We ran PET-OMAD-S (machine-learned potential) on VWGe$_{2}$Si$_{2}$(110) surface (space group P4/mmm) (film 4.6 angstroms in thickness) and found that its surface energy is 1.81 J m-2. We ran PBE on WCrN$_{2}$(110) surface (space group I4mm) (film 5.9 angstroms in thickness) (remark: doubtful) and found that its surface energy is 1.46 J m-2.